Simulation summary

r2SCAN+rVV10//rev-vdW-DF2 predicts that scission of surface-bound CCCCC into surface-bound CCCC and a carbon adatom on the Al termination of Al₃Ta(110) (remark: not checked against measurements) has a reaction energy with each species adsorbed separately of 0.96 eV.
rev-vdW-DF2 gives the loss of one H atom from adsorbed CH₃CH₂CH₂CH₃ to the Ni(111) surface, leaving CH₃CH₂CH₂CH₂* and H* (remark: not checked against measurements) a reaction energy with each species adsorbed separately of 0.09 eV.
RPBE//r2SCAN+rVV10 predicts that the reaction SiMe3* → SiMe2* + Me* (further dissociation; following SiMe3(NMe2) → SiMe3* + NMe2*; the grafted Si is bonded to three Cu of the surface) on bare Cu(111) facet (0.88 nm² cell) (remark: not checked against measurements) has an E_rxn of 0.93 eV.
rev-vdW-DF2 gives the conversion of Ti(CH₃C(CH₂)CH₃)(CH₃)Cl₂* to Ti(CH₃)Cl₂* plus CH₃C(CH₂)CH₃* on the Al₃Ti(110) slab terminated by aluminum (remark: this method puts whole depositions too far uphill) a reaction energy with each species adsorbed separately of 0.16 eV.
optB88-vdW//rev-vdW-DF2 gives CNH₂(ads) → NH₂(ads) + C(ads) on W(110) (remark: not checked against measurements) a reaction energy with each species adsorbed separately of -0.83 eV.
r2SCAN+rVV10//rev-vdW-DF2 gives the formation of H* and I* from HI* on Si-terminated tetragonal MoSi₂(112) precovered with 14.5 × 10¹⁴ O atoms/cm² (1.24 nm² cell) (remark: not checked against measurements; the surface itself rearranges; the layer has a lower arrangement that the search missed; may include a further rebuilding of the surface; the products may have a lower form, or attract) a reaction energy with each species adsorbed separately of -1.50 eV.
r2SCAN+rVV10//rev-vdW-DF2 predicts that the loss of one O atom from adsorbed CCHCHCO to the Rh(111) surface, leaving CCHCHC* and O* (remark: not checked against measurements; the slab's lower magnetic state isn't used) has a reaction energy with each species adsorbed separately of -0.07 eV.
optB88-vdW//r2SCAN+rVV10 predicts that the reaction AlEt3 → AlEt2* + Et* (AlEt3 = triethylaluminium) at a full inhibitor layer of butanethiol (bound by BuSH → C4H9S* + ½ H2; 5.9 per nm²) on bare Mo(110) (1.54 nm² cell) (remark: not checked against measurements; the inhibitors move aside, over an unknown barrier) has a ΔE, separated reactants → adsorbed products of 2.12 eV.
rev-vdW-DF2 on r2SCAN+rVV10 geometries predicts that the reaction Si-C + HBr → Si-Br + H-C of one molecule with one Si-C bond in amorphous SiBCN with 8% H (modelled as Si28B24N54C8H10) (at one 1.77 Å bond picked for a low product, with the attacked Si bonded to 2 N and 1 C, and the leaving C to 1 B and 2 Si at angles of 110° and 117° to the bond) (remark: the same calculation in r2SCAN+rVV10 missed its lab check on reaction energies; the glass is a bond-switching model; other bonds change too; this glass's gap and easiest reactions may be those of defects; the molecule splits at another bond first; the attacked bond doesn't fully break) has an E(product) − E(empty glass) − E(free molecule) of -2.63 eV.
rev-vdW-DF2//r2SCAN+rVV10 gives the reaction Ru(PhEt)(Et-chd) → Ru(PhEt)* + Et-chd (Ru(PhEt)(Et-chd) = (1-ethyl-1,4-cyclohexadiene)(ethylbenzene)ruthenium) on non-crystalline Si₃N₄ with 4.3 surface NH₂ and 4.3 surface NH per square nanometer (1.16 nm² cell) (remark: not checked against measurements; its edge-sharing tetrahedra may be unusually reactive; one patch of a glass that a learned potential made; the slab has a lower form) a ΔE, separated reactants → adsorbed products of 1.43 eV, an energy of the separated products relative to the separated reactants of 1.90 eV and a reaction energy for desorption of the gaseous product of 0.47 eV.
r2SCAN+rVV10 predicts that the etch step Cl2(g) → 2 Cl (each on 1 Ti) (Cl2 breaking its Cl-Cl bond) on bare C54-TiSi2(001) (1.57 nm² cell) (remark: not checked against measurements; the surface is metastable, as it has a lower form) has an energy of reaction, separated reactants to product of -5.99 eV.
r2SCAN+rVV10//rev-vdW-DF2 gives the reaction C2* → 2 C* on Al/Co-terminated CoAl(110) (remark: not checked against measurements; the program warned about an electronic state; the slab's lower magnetic state isn't used) a reaction energy with each species adsorbed separately of -0.33 eV.
RPBE//rev-vdW-DF2 predicts that scission of surface-bound CNH₂ into surface-bound NH₂ and a carbon adatom on the Si termination of TaSi₂(10-12) (remark: not checked against measurements; the surface itself rearranges) has a reaction energy with each species adsorbed separately of -0.46 eV.
rev-vdW-DF2 gives SiI₃OC(CH₃)(CHC(CH₃)(O))* → acac* + SiI₃* on the Si-terminated NiSi₂(111) surface (acac: acetylacetonate) (remark: not checked against measurements; a lower, chelated state may have been missed) a reaction energy with each species adsorbed separately of -0.32 eV.
HSE06-D3(BJ)//r2SCAN+rVV10 gives the reaction O-H* + MoO2Cl2 → O-MoO2Cl* + HCl at a full inhibitor layer of butanethiol (bound by BuSH + OH* → C4H9S* + H2O; 2.7 per nm²) on amorphous TiO₂ with 4.1 OH/nm² (1.46 nm² cell) (remark: not checked against measurements; one patch of a glass that a learned potential made; other bonds change too; the separated products may be too high) an energy of the separated products relative to the separated reactants of -0.55 eV.
RPBE//r2SCAN+rVV10 predicts that the ligand transfer O* + Hhfac → O-H* + hfac*, which hands hfac to a top Ga atom (originally bonded to 3 O) on adsorbate-free β-Ga₂O₃(010) (1.37 nm² cell) (remark: not checked against measurements; the surface is metastable, as it has a lower form) has an energy of reaction, separated reactants to product of -1.42 eV and a reaction energy (from the separated reactants to the product, in the surface's lowest form found) of -1.09 eV.